## SrRuFeO6 in P312
HLE16 results
net magnetization: 0.67 μB/atom

## BiCrO3 in R3c
HSE results
remark: not the ground state
net magnetization: 0.60 μB/atom
expt.: BiCrO3 (C2/c): saturation moment per atom 0.01 μB (in a saturating field, approximate weak net moment of antiferromagnet, below 120 K)

## TiAg2Pt in P4/mmm
GGA-PBEsol results
net magnetization: 0.27 μB/atom

## CrCo2Ge in P4/mmm, at 2 GPa
MS-B86bl results
net magnetization: 1.00 μB/atom

## RhCoNi2Pt2 in Cm
GGA-PBEsol results
net magnetization: 0.81 μB/atom

## Mg3CuO4 in R-3m
r²SCAN results
net magnetization: 0.12 μB/atom

## Gd2TaNbO8 in P2
GGA-PBEsol results
net magnetization: 1.17 μB/atom

## Co2NiGa in P4/mmm, spins parallel
TM results
net magnetization: 0.76 μB/atom